Computed values

| Compound | Symmetry | System | Theory | Remark | Result |
|---|---|---|---|---|---|
| Tl₂SiSe₃ | P1̄ | - | r2SCAN+rVV10 | - | volume 28.5 Å³/atom |
| BaAg₂SiTe₃Se | P1 | mobile electrons | r2SCAN + SOC | The undoped crystal's own electrons and holes change the coefficient by 10 μV/K or more up to 10¹⁸ per cm³ at 300 K, up to 10¹⁹ at 600 K and up to 10¹⁹ at 900 K, and the second set's often at heavier doping and lower temperature too. Those values, of which some even have their sign reversed, hang on the gap, and on giving electrons and holes the same relaxation time. r2SCAN usually makes a gap too narrow. HSE06 gives these bands a gap of 0.55 eV | highest power factor over relaxation time (with a coefficient of at least 100 microvolt per K, 300 K) 2.8 ×10¹⁰ W/(m K² s); highest power factor over relaxation time (with a coefficient of at least 100 microvolt per K, 600 K) 7.4 ×10¹⁰ W/(m K² s); highest power factor over relaxation time (with a coefficient of at least 100 microvolt per K, 900 K) 17 ×10¹⁰ W/(m K² s) |